Computed values

freestanding Hf0.5Zr0.5O2 membrane with (010) faces and 6 cation layers, derived from the monoclinic P21/c polymorph, alternating Hf and Zr planes, 1 O replaced by NH per 27 Å² cell on each surface by r²SCAN+rVV10 (remark: not checked against measurements) → mean nearest-neighbor cation–anion distance in cation layer 1 from the surface (two-face average) 2.107 Å, mean nearest-neighbor cation–anion distance in cation layer 2 from the surface (two-face average) 2.139 Å, mean nearest-neighbor cation–anion distance in cation layer 3 from the surface (two-face average) 2.128 Å
free-standing (112)-oriented anatase TiO2 film (I41/amd, 6 cation layers thick), 1 × 3 O removed and 1 × 2 N added per 29 Å² of each surface by r²SCAN+rVV10 (remark: not checked against measurements) → mean nearest-neighbor cation–anion distance in cation layer 1 from the surface (two-face average) 1.913 Å, mean nearest-neighbor cation–anion distance in cation layer 2 from the surface (two-face average) 2.000 Å, mean nearest-neighbor cation–anion distance in cation layer 3 from the surface (two-face average) 1.950 Å
a free-standing (11-20) film of 10 cation layers cut from wurtzite (P63mc) GaN, with 1 NH3 taken up on each face per 29 Å² cell by r²SCAN+rVV10 (remark: not checked against measurements) → mean nearest-neighbor cation–anion distance in cation layer 1 from the surface (two-face average) 1.905 Å, mean nearest-neighbor cation–anion distance in cation layer 2 from the surface (two-face average) 1.945 Å, mean nearest-neighbor cation–anion distance in cation layer 3 from the surface (two-face average) 1.951 Å, mean nearest-neighbor cation–anion distance in cation layer 4 from the surface (two-face average) 1.948 Å, mean nearest-neighbor cation–anion distance in cation layer 5 from the surface (two-face average) 1.948 Å
unsupported 5-cation-layer HfO2 (101) slab cleaved from the tetragonal P42/nmc phase, hkl in the 3.6 × 3.6 × 5.2 Å cell setting, 4 H2O/45 Å² adsorbed on each face by r²SCAN+rVV10 (remark: not checked against measurements; it may have no barrier to the lower form; some molecules are loosely bound and turn easily; sensitive to the arrangement of H; only metastable) → bond length averaged over cation layer 1 counting inward from the surface with the higher vacuum level E_vac 2.119 Å, bond length averaged over cation layer 2 counting inward from the surface with the higher vacuum level E_vac 2.119 Å, bond length averaged over cation layer 3 counting inward from the surface with the higher vacuum level E_vac 2.137 Å, bond length averaged over cation layer 4 counting inward from the surface with the higher vacuum level E_vac 2.121 Å, bond length averaged over cation layer 5 counting inward from the surface with the higher vacuum level E_vac 2.120 Å
unsupported (11-20) nanosheet of 10 cation layers taken from the wurtzite polymorph of ZnO (P6_3mc), surface oxygen replaced by fluorine (2 F per O), 1 O exchanged per side per 29 Å² by r²SCAN+rVV10 (remark: not checked against measurements) → mean nearest-neighbor cation–anion distance in cation layer 1 from the surface (two-face average) 1.923 Å, mean nearest-neighbor cation–anion distance in cation layer 2 from the surface (two-face average) 1.960 Å, mean nearest-neighbor cation–anion distance in cation layer 3 from the surface (two-face average) 1.970 Å, mean nearest-neighbor cation–anion distance in cation layer 4 from the surface (two-face average) 1.968 Å, mean nearest-neighbor cation–anion distance in cation layer 5 from the surface (two-face average) 1.969 Å
a free-standing (01-12) film of 8 cation layers cut from α (corundum, R-3c) Al2O3, indexed on a 4.8 × 4.8 × 13.0 Å cell, with 1 HCl taken up on each face per 24 Å² cell by r²SCAN+rVV10 (remark: not checked against measurements) → mean nearest-neighbor cation–anion distance in cation layer 1 from the surface (two-face average) 1.924 Å, mean nearest-neighbor cation–anion distance in cation layer 2 from the surface (two-face average) 1.905 Å, mean nearest-neighbor cation–anion distance in cation layer 3 from the surface (two-face average) 1.894 Å, mean nearest-neighbor cation–anion distance in cation layer 4 from the surface (two-face average) 1.899 Å
a free-standing (111) film of 5 cation layers cut from cubic P-43m ZrO2, in-plane lattice relaxed, with areas as cut, bare, held to its symmetry by r²SCAN+rVV10 (remark: not checked against measurements; keeps its phase only while its symmetry is held) → bond length averaged over cation layer 1 counting inward from the surface with the higher vacuum level E_vac 2.171 Å, bond length averaged over cation layer 2 counting inward from the surface with the higher vacuum level E_vac 2.167 Å, bond length averaged over cation layer 3 counting inward from the surface with the higher vacuum level E_vac 2.169 Å, bond length averaged over cation layer 4 counting inward from the surface with the higher vacuum level E_vac 2.170 Å, bond length averaged over cation layer 5 counting inward from the surface with the higher vacuum level E_vac 2.175 Å
freestanding (110)-oriented rutile GeO2 (P42/mnm) film 4 cation layers thick, bare slab subjected to a biaxial strain of +2% by r²SCAN+rVV10 (remark: not checked against measurements) → mean nearest-neighbor cation–anion distance in cation layer 1 from the surface (two-face average) 1.893 Å, mean nearest-neighbor cation–anion distance in cation layer 2 from the surface (two-face average) 1.908 Å
unsupported (11-20) nanosheet of 10 cation layers taken from the wurtzite polymorph of AlN (P6_3mc), after adsorption of 4 H2O per 27 Å² on each of the two surfaces by r²SCAN+rVV10 (remark: not checked against measurements) → mean nearest-neighbor cation–anion distance in cation layer 1 from the surface (two-face average) 1.812 Å, mean nearest-neighbor cation–anion distance in cation layer 2 from the surface (two-face average) 1.872 Å, mean nearest-neighbor cation–anion distance in cation layer 3 from the surface (two-face average) 1.892 Å, mean nearest-neighbor cation–anion distance in cation layer 4 from the surface (two-face average) 1.887 Å, mean nearest-neighbor cation–anion distance in cation layer 5 from the surface (two-face average) 1.888 Å
self-standing CeO2(111) film of 5 cationic layers derived from the bulk Fm-3m fluorite structure, after adsorption of 1 NH3 per 51 Å² on each of the two surfaces by r²SCAN+rVV10 (remark: not checked against measurements) → mean nearest-neighbor cation–anion distance in cation layer 1 from the surface (two-face average) 2.352 Å, mean nearest-neighbor cation–anion distance in cation layer 2 from the surface (two-face average) 2.349 Å, mean nearest-neighbor cation–anion distance in cation layer 3 from the surface (two-face average) 2.351 Å
a free-standing (001) film of 6 cation layers cut from α-PbO2-type (Pbcn) SnO2, indexed on a 4.7 × 5.7 × 5.2 Å cell, bare by r²SCAN+rVV10 (remark: not checked against measurements) → mean nearest-neighbor cation–anion distance in cation layer 1 from the surface (two-face average) 2.042 Å, mean nearest-neighbor cation–anion distance in cation layer 2 from the surface (two-face average) 2.060 Å, mean nearest-neighbor cation–anion distance in cation layer 3 from the surface (two-face average) 2.066 Å
a free-standing (0001) film of 6 cation layers cut from α (corundum, R-3c) Ga2O3, indexed on a 5.0 × 5.0 × 13.4 Å cell, with 1 HF taken up on each face per 22 Å² cell by r²SCAN+rVV10 (remark: not checked against measurements) → mean nearest-neighbor cation–anion distance in cation layer 1 from the surface (two-face average) 1.901 Å, mean nearest-neighbor cation–anion distance in cation layer 2 from the surface (two-face average) 1.982 Å, mean nearest-neighbor cation–anion distance in cation layer 3 from the surface (two-face average) 1.983 Å
unsupported MgO(110) film (NaCl structure, Fm-3m, 10 cation layers), (2×2) surface cell of 50 Å², 1 NH3 adsorbed per side by r²SCAN+rVV10 (remark: not checked against measurements) → mean nearest-neighbor cation–anion distance in cation layer 1 from the surface (two-face average) 2.030 Å, mean nearest-neighbor cation–anion distance in cation layer 2 from the surface (two-face average) 2.077 Å, mean nearest-neighbor cation–anion distance in cation layer 3 from the surface (two-face average) 2.095 Å, mean nearest-neighbor cation–anion distance in cation layer 4 from the surface (two-face average) 2.093 Å, mean nearest-neighbor cation–anion distance in cation layer 5 from the surface (two-face average) 2.094 Å